DFT results

Within r²SCAN, zinc lead oxide (ZnPbO3) (R-3, #148) is found to have an energy difference ΔE with respect to the R3c ordered configuration of 27.82 meV/atom.